Calculated properties

According to hybrid DFT (HSE06), a Si dangling bond (backed by two Si and one Ge, a centre of the Pb family) near the interface of SiO$_2$ on fully strained Si$_{0.75}$Ge$_{0.25}$(001) (a$_∥$ = a_Si) (0.9 Å into the Si0.75Ge0.25 from interface 1, total charge 0, reaction: Si-H + H2S → Si-SH + H2) (remark: one path at one site in one model; the reactants have a lower arrangement; the products have a lower arrangement; not checked against measurements) has a ΔE$_{rxn}$ of 0.07 eV.
According to HISS, a Si dangling bond (backed by two Si and one Ge, a centre of the Pb family) near the interface of SiO2 on Si0.5Ge0.5(001) strained to Si (0.9 Å into the Si0.5Ge0.5 from interface 1, total charge 0, reaction: Si• + HCl → Si-Cl + H) (remark: one path at one site in one model; the released atom ends up bonded, not free; the products have a lower arrangement; not checked against measurements) has a ΔE$_{rxn}$ of -0.29 eV.